DFT results

- Cu2GeS3(010) slab (space group #44), 16.5-Å-thick slab: SG4 (remark: doubtful: it includes the strain energy of another functional's geometry) surface energy σ 0.31 J/m^2
- NbWMo4 (space group Cmm2), (100) surface, 7.9 Å film: HISS (remark: doubtful: it includes the strain energy of another functional's geometry) surface energy σ 3.83 J/m^2
- Rh8Co (space group I4/mmm), (100) surface, 8.0 Å film: GGA-PBEsol (remark: not the ground state) surface energy σ 2.83 J/m^2
- Hf3C2N(10-10) slab (space group #164), 11.2-Å-thick slab: vdW-DF3-opt2 (remark: doubtful: it includes the strain energy of another functional's geometry) surface energy σ 4.25 J/m^2
- Au7In6Sb2(0001) slab (space group #164), 18.7-Å-thick slab: HSE (remark: doubtful: it includes the strain energy of another functional's geometry) surface energy σ 0.32 J/m^2
- KMnSbI6(11-20) slab (space group #149), 15.1-Å-thick slab: r²SCAN+rVV10 (remark: doubtful: it includes the strain energy of another functional's geometry) surface energy σ 0.21 J/m^2
- Nb3WMo2(010) slab (space group #8), 8.0-Å-thick slab: optB88-vdW (remark: doubtful: it includes the strain energy of another functional's geometry) surface energy σ 3.23 J/m^2
- NbAu(110) slab (space group #123), 12.0-Å-thick slab: PET-OMat-S (machine-learned potential) surface energy σ 1.70 J/m^2
- Mg4PtCu(100) slab (space group #97), 9.6-Å-thick slab: r²SCAN surface energy σ 1.24 J/m^2
- L12 TaRh3 (space group Pm-3m), (111) surface, 8.9 Å film: r²SCAN surface energy σ 2.62 J/m^2
- TiAuAl(11-20) slab (space group #187), 4.3-Å-thick slab: GGA-PBEsol surface energy σ 1.71 J/m^2
- Sc3Zr2Co2(001) slab (space group #12), 22.3-Å-thick slab: r²SCAN surface energy σ 1.54 J/m^2
- CrFeSi(110) slab (space group #216), 5.6-Å-thick slab: DFT-LDA (remark: doubtful: it includes the strain energy of another functional's geometry) surface energy σ 3.32 J/m^2
- RbErO2(11-20) slab (space group #166), 3.4-Å-thick slab: GGA-PBEsol surface energy σ 0.74 J/m^2
- Bi2Pd(110) slab (space group #225), 11.9-Å-thick slab: HSE (remark: doubtful: it includes the strain energy of another functional's geometry) surface energy σ 0.52 J/m^2
- SrLaPt2As2(11-20) slab (space group #164), 6.4-Å-thick slab: HSE (remark: doubtful: it includes the strain energy of another functional's geometry) surface energy σ 1.16 J/m^2
- ordered In0.75Ga0.25Te(11-20) slab (space group #166), 4.3-Å-thick slab: HISS (remark: doubtful: it includes the strain energy of another functional's geometry) surface energy σ 0.08 J/m^2
- Zr4BTe4 (space group C2/m), (010) surface, 5.6 Å film: HSE (remark: doubtful: it includes the strain energy of another functional's geometry) surface energy σ 1.04 J/m^2
- Sr2LaRh(11-20) slab (space group #160), 10.4-Å-thick slab: PET-OMAD-S (machine-learned potential) surface energy σ 0.41 J/m^2
- LaYO4(010) slab (space group #8), 4.0-Å-thick slab: r²SCAN surface energy σ 1.03 J/m^2
- Mg6In8Ga(0001) slab (space group #148), 12.2-Å-thick slab: r²SCAN surface energy σ 0.40 J/m^2
- MoSi2O6(001) slab (space group #15), 9.7-Å-thick slab: HSE surface energy σ 1.69 J/m^2
- WMo10(100) slab (space group #12), 14.3-Å-thick slab: EAM (force field) surface energy σ 2.34 J/m^2
- CoCuSnBi(11-20) slab (space group #156), 4.1-Å-thick slab: r²SCAN surface energy σ 0.79 J/m^2